DFT results

Compound  Space group  Case  Functional  ΔEf [eV]
rhombohedral Al3NO3  R-3m  neutral N vacancy, 56-atom supercell, elemental reference states  PET-OMat-S+D3(BJ) (machine-learned potential)  4.6